RPBE//r²SCAN+rVV10 gives the reaction O-Co(C5H5)* + H2S → O-Co(SH)* + CpH (co-reactant's ligand exchange; following O-H* + CoCp2 → O-Co(C5H5)* + CpH; the grafted Co is bonded to one O and one OH of the surface) on α-cristobalite SiO2(101) with 4.9 single silanols per nm² (1.63 nm² cell) (remark: r2SCAN+rVV10 missed its lab check on barriers; a higher saddle may lie on the way; a spin crossing wasn't calculated; the reference surface isn't in its lowest form) a barrier height referenced to the adsorbed state of 0.58 eV, a reverse reaction barrier relative to the adsorbed product state of 0.41 eV and an overall barrier height, largest energy difference between any state and a later, higher one, counting desorption of 0.73 eV.
HSE06-D3(BJ)//r²SCAN+rVV10 gives the etch step F2(g) → F (on a further Ge and a further Ge) + F (on the site's neighbour Ge), with the surface's Ge-Ge parted (the first reaction of F2 near the Ge-Ge back bond of (*Ge)2(*GeF)GeF) on Ge(100)-(2×1), with one F on each dimer atom (1.28 nm² cell) (remark: r2SCAN+rVV10 missed its lab check on barriers; another bond may react more easily) an E_act (adsorbed reactants → TS) of 0.10 eV, an E_TS (relative to separated reactants) of 0.07 eV, a reverse activation energy of 4.47 eV and a largest energy rise from any state to a later one on the reaction profile (overall barrier) of 0.10 eV.